Simulation summary

## diffusion of the interstitial N along the Σ5 (310)[001] symmetric tilt grain boundary in CsCl-type IrAl
RPBE results
remark: not checked against measurements
migration barrier in the easiest direction minus the bulk's, plus the segregation energy: -2.21 eV